Computed values

Task: estimate the r2SCAN+rVV10 and r2SCAN result for cubic Au3VSe4 [#215].
Answer: electron polaron coupling constant α 0.502, electron polaron binding energy 6.9 meV, polaron-renormalized electron effective mass 2.0 m_0, hole Fröhlich coupling constant 0.242, stabilisation energy of the hole polaron 3.3 meV and m* (hole polaron) 0.53 m_0

Task: estimate the r2SCAN result for triclinic BiTiNbO6 [#1] (absolute temperature 300 K).
Answer: median free path ℓ of the phonons that carry heat 32 nm, v_median of heat-carrying phonons 2.5 km s⁻¹ and median phonon scattering time for heat-carrying modes 11 ps